Calculated properties

According to r²SCAN, LaCoGe2 [Cmcm] has a states at the Fermi level per eV per atom of its element (La 5d) of 0.29, a states at the Fermi level per eV per atom of its element (La 4f) of 0.054, a states at the Fermi level per eV per atom of its element (Co 3d) of 0.57, a states at the Fermi level per eV per atom of its element (Ge 4s) of 0.023 and a states at the Fermi level per eV per atom of its element (Ge 4p) of 0.16. At the HSE level, AuGeS [Pmn21, no. 31] shows a computed band gap with spin-orbit coupling of 0.00 eV. At the r²SCAN+rVV10 level, Li3Nd2SmTe6 [C2/m] (remark: 4f levels left out) shows an energy above hull of 3 meV/atom, a density of 5.68 g/cm³ and a formation energy with spin-orbit coupling of -1.515 eV/atom. At the r²SCAN level, ZrNb2Ru [Immm, no. 71] shows a field gradient Vzz (Zr) of -3.81 ×10²¹ V/m², a field gradient's asymmetry (Zr) of 0.88, a quadrupole coupling size (Zr) of 16.2 MHz, a highest NQR line (Zr) of 4.38 MHz, a field gradient Vzz (Nb) of -3.29 ×10²¹ V/m² and a field gradient's asymmetry (Nb) of 0.06. At the r²SCAN level, BaIrAsF [P4/nmm, no. 129] shows a width of hyperbolic range of 0.49 eV and a mean interband ε2 from 800 to 2500 nm of 4.2. According to r²SCAN, Ba3Cu2O5 [Immm, no. 71] has a shear modulus of 46.5 GPa, a Young's modulus of 120 GPa, a Poisson ratio of 0.29, a density of 6.33 g/cm³, a hydrostatic bulk modulus of 97.1 GPa and a universal anisotropy index of 0.11. At the r²SCAN level, Ca2Pt2In3Sn [Cm] shows a reflectance (450 nm) of 53 %, a reflectance (550 nm) of 49 %, a reflectance (633 nm) of 52 % and a reflectance (650 nm) of 52 %. At the r²SCAN+rVV10 level, NaCa2ScCl8 [P2/m] shows a field gradient Vzz (Na) of -0.78 ×10²¹ V/m², a field gradient's asymmetry (Na) of 0.70, a quadrupole coupling size (Na) of 1.97 MHz, a highest NQR line (Na) of 1.06 MHz, a field gradient Vzz (Ca) of -0.82 ×10²¹ V/m² and a field gradient's asymmetry (Ca) of 0.80.